At the DFT-r2SCAN level, an O atom (bonded to 1 In, 1 Ga and 1 Zn; 3.27 Å from the defect) at interstitial H (charge -1; as a hydroxyl; nearest metals Ga at 2.5 Å, Zn at 2.7 Å, In at 2.8 Å, In at 3.1 Å and In at 3.1 Å) in low-density non-crystalline InGaZnO4 (mass density 4.75 g/cm³) (remark: such values missed their lab check; a learned potential made the glass; metals trap two of the electrons, and in HSE06 such forms are almost never as stable as charge +1; includes a lasting rearrangement of the glass) shows a ¹⁷O C_Q of 5.90 MHz and an EFG asymmetry parameter η of 0.82.